{"compound": "bare (0001) β-Si₃N₄", "system": "Ti atom (in C6H18N3Ti; bonded to 3 N, and to 3 N of the surface) of reacted Ti(NMe2)4 (split into C6H18N3Ti (on N and Si) and C2H6N (on Si)), at a coverage of 0.67/nm²", "method": "r2SCAN ΔSCF on r2SCAN+rVV10 geometries", "remark": "not checked against measurements; the surface is metastable, as it has a lower form; other products may be lower; less sure for a transition metal in a compound", "initial-state part of the Ti 2p3/2 shift (relative to Ti bonded to 4 N in gaseous Ti(NMe2)4) [eV]": 3.50}
{"compound": "chlorinated α-Al₂O₃ (0001), terminal Cl at 5.1 nm⁻², bridging OH at 5.1 nm⁻²", "system": "Ti atom (in C9H21O3Ti; bonded to 3 O, and to 3 O of the surface) of the adsorbed product of the step O-H* + Ti(OiPr)4 → O-Ti(OiPr)3* + iPrOH, at a coverage of 0.73/nm²", "method": "r2SCAN ΔSCF on r2SCAN+rVV10 geometries", "remark": "not checked against measurements; the product may have lower forms; less sure for a transition metal in a compound", "initial-state part of the Ti 2p3/2 shift (relative to Ti bonded to 4 O in gaseous Ti(OiPr)4) [eV]": 3.92}